compound	case	functional	remark	result
reduced-density amorphous InGaZnO4 (ρ = 5.53 g cm⁻³)	O atom (bonded to 1 In, 2 Ga and 1 Zn at 1.86 to 2.29 Å), melt-quench model no. 4, without defects	r2SCAN with semicore states	such values missed their lab check; a learned potential made the glass	quadrupole coupling C_Q of ¹⁷O -1.70 MHz
amorphous In-Zn-O with In:Zn = 5:1	O atom (bonded to 3 In and 1 Zn; 2.72 Å from the defect) at an O vacancy holding two H (charge +2; as one H on metal and a hydroxyl; the missing O was bonded to 4 In and 1 Zn; nearest metals Zn at 2.0 Å, In at 2.3 Å, In at 2.6 Å, In at 2.7 Å and In at 2.8 Å)	LAK on r2SCAN geometries	such values missed their lab check; a learned potential made the glass	quadrupole coupling C_Q of ¹⁷O 1.08 MHz
amorphous mixed oxide of indium, gallium and zinc in the atomic proportions 4:2:3	O atom (bonded to 1 In, 1 Ga and 2 Zn; 3.80 Å from the defect) at interstitial H (charge +1; as a hydroxyl; nearest metals Ga at 2.5 Å, In at 2.5 Å, In at 2.6 Å, Ga at 2.7 Å and In at 2.8 Å)	r²SCAN	such values missed their lab check; a learned potential made the glass	quadrupole coupling C_Q of ¹⁷O -2.62 MHz; field-gradient asymmetry η 0.37
amorphous In-Ga-O with In:Ga = 1:1	O atom (bonded to 3 In and 1 Ga; 3.94 Å from the defect) at an O vacancy (charge +2; the missing O was bonded to 2 In and 1 Ga; nearest metals In at 2.1 Å, In at 2.7 Å, Ga at 3.0 Å, Ga at 3.1 Å and Ga at 3.2 Å)	LAK on r2SCAN geometries	such values missed their lab check; a learned potential made the glass; includes a lasting rearrangement of the glass	quadrupole coupling C_Q of ¹⁷O 1.55 MHz
amorphous mixed oxide of indium, gallium and zinc in the atomic proportions 2:1:1	O atom (bonded to 1 Ga and 2 Zn at 1.85 to 2.00 Å), melt-quench model no. 2, without defects	LAK on r2SCAN geometries	such values missed their lab check; a learned potential made the glass	quadrupole coupling C_Q of ¹⁷O 5.36 MHz
amorphous mixed oxide of indium, gallium and zinc in the atomic proportions 1:4:1	O atom (bonded to 3 Ga; to 1 In and 3 Ga without the defect; 3.28 Å from the defect) at an O vacancy (charge +2; the missing O was bonded to 1 In and 2 Ga; nearest metals Ga at 2.4 Å, In at 2.5 Å, Ga at 2.9 Å, Ga at 2.9 Å and Ga at 3.3 Å)	LAK on r2SCAN geometries	such values missed their lab check; a learned potential made the glass	quadrupole coupling C_Q of ¹⁷O -3.06 MHz
amorphous Ga-Zn-O with Ga:Zn = 1:1	O atom (bonded to 2 Ga and 1 Zn at 1.83 to 2.03 Å), melt-quench model no. 2, without defects	r2SCAN with semicore states	such values missed their lab check; a learned potential made the glass; the sign means little, as η is near 1	quadrupole coupling C_Q of ¹⁷O 4.71 MHz
amorphous mixed oxide of indium, gallium and zinc in the atomic proportions 2:1:2	O atom (neighbours Zn at 1.97 Å (which has 4 O), Zn at 2.03 Å (4 O), In at 2.20 Å (5 O), In at 2.23 Å (6 O); 2.71 Å from the defect) at interstitial H (charge -1; as H on metal; nearest metals In at 1.9 Å, In at 2.0 Å, Zn at 3.1 Å, Zn at 3.3 Å and Zn at 3.5 Å)	r²SCAN	such values missed their lab check; a learned potential made the glass; usually not the lowest form at this charge; includes a lasting rearrangement of the glass	quadrupole coupling C_Q of ¹⁷O -2.85 MHz; field-gradient asymmetry η 0.40
amorphous In-Zn oxide (In:Zn = 1:5)	O atom (bonded to 1 In and 3 Zn; 3.23 Å from the defect) at an O vacancy (charge 0; the missing O was bonded to 1 In and 3 Zn; nearest metals Zn at 1.7 Å, Zn at 1.8 Å, Zn at 2.1 Å, In at 2.2 Å and Zn at 2.9 Å)	LAK on r2SCAN geometries	such values missed their lab check; a learned potential made the glass; it may ionize in a larger cell	quadrupole coupling C_Q of ¹⁷O -1.28 MHz
amorphous mixed oxide of indium, gallium and zinc in the atomic proportions 1:1:4	O atom (bonded to 1 Ga and 3 Zn at 1.86 to 2.09 Å), melt-quench model no. 4, without defects	r2SCAN with semicore states	such values missed their lab check; a learned potential made the glass	quadrupole coupling C_Q of ¹⁷O -3.19 MHz
amorphous In-Ga-O with In:Ga = 2:1	O atom (bonded to 3 In at 2.02 to 2.39 Å), melt-quench model no. 1, without defects	r²SCAN	such values missed their lab check; a learned potential made the glass	quadrupole coupling C_Q of ¹⁷O 5.52 MHz; field-gradient asymmetry η 0.81
amorphous mixed oxide of indium, gallium and zinc in the atomic proportions 1:1:2	O atom (bonded to 2 In and 2 Zn; 2.83 Å from the defect) at an O vacancy holding one H (charge -1; as H on metal; the missing O was bonded to 1 In, 1 Ga and 2 Zn; nearest metals Zn at 1.9 Å, Zn at 1.9 Å, In at 2.5 Å, Ga at 2.9 Å and In at 3.4 Å)	LAK on r2SCAN geometries	such values missed their lab check; a learned potential made the glass; it may ionize in a larger cell; metals trap two of the electrons, and in HSE06 such forms are almost never as stable as charge +1; includes a lasting rearrangement of the glass	quadrupole coupling C_Q of ¹⁷O -1.56 MHz
amorphous In-Zn-O with In:Zn = 1:1	O atom (bonded to 3 In and 1 Zn; 3.36 Å from the defect) at an O vacancy holding one H (charge +1; as H on metal; the missing O was bonded to 4 In; nearest metals In at 2.1 Å, In at 2.2 Å, In at 2.2 Å, In at 2.4 Å and Zn at 3.5 Å)	HSE06 on r2SCAN geometries	such values missed their lab check; a learned potential made the glass	quadrupole coupling C_Q of ¹⁷O -4.08 MHz
amorphous In-Zn-O with In:Zn = 1:3	O atom (bonded to 4 Zn; 2.85 Å from the defect) at an O vacancy (charge 0; the missing O was bonded to 1 In and 3 Zn; nearest metals In at 1.7 Å, Zn at 1.8 Å, Zn at 1.9 Å, Zn at 2.3 Å and Zn at 3.4 Å)	LAK on r2SCAN geometries	such values missed their lab check; a learned potential made the glass	quadrupole coupling C_Q of ¹⁷O 2.40 MHz
amorphous mixed oxide of indium, gallium and zinc in the atomic proportions 3:1:2	O atom (bonded to 3 In and 1 Zn; to 2 In and 1 Zn without the defect; 3.06 Å from the defect) at an O vacancy holding one H (charge +1; as H on metal; the missing O was bonded to 3 In and 1 Ga; nearest metals In at 2.0 Å, In at 2.2 Å, In at 2.3 Å, Ga at 2.8 Å and Zn at 3.2 Å)	r²SCAN	such values missed their lab check; a learned potential made the glass; the sign means little, as η is near 1	quadrupole coupling C_Q of ¹⁷O 2.89 MHz; field-gradient asymmetry η 0.94
amorphous In-Ga-O with In:Ga = 1:2	O atom (bonded to 2 In and 2 Ga; 3.42 Å from the defect) at an O vacancy holding one H (charge -1; as H on metal; the missing O was bonded to 4 In; nearest metals In at 2.0 Å, In at 2.1 Å, In at 2.2 Å, In at 2.8 Å and Ga at 3.3 Å)	LAK on r2SCAN geometries	such values missed their lab check; a learned potential made the glass; metals trap two of the electrons, and in HSE06 such forms are almost never as stable as charge +1	quadrupole coupling C_Q of ¹⁷O 2.91 MHz
amorphous mixed oxide of indium, gallium and zinc in the atomic proportions 2:2:1	O atom (bonded to 1 In, 1 Ga and 2 Zn; 3.24 Å from the defect) at interstitial H (charge +1; as a hydroxyl; nearest metals Zn at 2.3 Å, Zn at 2.5 Å, In at 2.7 Å, Ga at 2.9 Å and Ga at 3.0 Å)	LAK on r2SCAN geometries	such values missed their lab check; a learned potential made the glass; includes a lasting rearrangement of the glass	quadrupole coupling C_Q of ¹⁷O 1.85 MHz
amorphous mixed oxide of indium, gallium and zinc in the atomic proportions 3:1:1	O atom (bonded to 2 In and 1 Ga; 3.99 Å from the defect) at interstitial H (charge +1; as a hydroxyl; nearest metals In at 2.5 Å, Ga at 2.6 Å, In at 2.7 Å, In at 2.7 Å and In at 2.8 Å)	HSE06 on r2SCAN geometries	such values missed their lab check; a learned potential made the glass	quadrupole coupling C_Q of ¹⁷O 3.28 MHz
amorphous In-Ga-Zn oxide (In:Ga:Zn = 1:2:1)	O atom (bonded to 3 Ga; 2.88 Å from the defect) at an O vacancy (charge 0; the missing O was bonded to 2 Ga and 1 Zn; nearest metals Zn at 1.6 Å, Ga at 1.6 Å, Ga at 1.6 Å, Ga at 3.1 Å and Ga at 3.3 Å)	r²SCAN	such values missed their lab check; a learned potential made the glass	quadrupole coupling C_Q of ¹⁷O 5.92 MHz; field-gradient asymmetry η 0.10